| Crystal | Method | Si-C distance in the transition state (breaking bond) [Å] | Magnitude of the transition state's imaginary frequency (rigid slab) [cm-1] | Net Bader charge on the adsorbate in the transition state [e] | Zero-point correction to the forward barrier [eV] |
|---|---|---|---|---|---|
| elementary step *Si(CH₃)₂(OC(CH₃)(CHC(CH₃)(O))) → *Si(CH₃)(OC(CH₃)(CHC(CH₃)(O))) + *CH₃ over Cu(111) | rev-vdW-DF2 | 2.78 | 121 | -0.10 | -0.08 |
| the reaction cyclo[CH(Si)CHCHCHCH]* → (Cp)* + Si* on Co/Si-terminated CoSi2(110) | rev-vdW-DF2 | 2.54 | 131 | -0.33 | -0.06 |